{"compound": "MnS", "system": "(001) film, about 12 Å thick, with Cd for the outermost Mn", "method": "DFT (PBEsol)", "magnetization M [μB/atom]": 1.24}
{"compound": "hexagonal CoAg", "space_group": "P6̄m2, No. 187", "method": "DFT-LDA", "magnetization M [μB/atom]": 0.83}
{"compound": "(0001) trigonal CoIr₂ surface", "space_group": "P3̄m1, No. 164", "system": "19.1-Å-thick slab", "method": "WC", "magnetization M [μB/atom]": 0.54}
{"compound": "(001) rutile VO₂ surface", "system": "4.3-Å-thick slab", "method": "DFT-LDA", "magnetization M [μB/atom]": 0.11}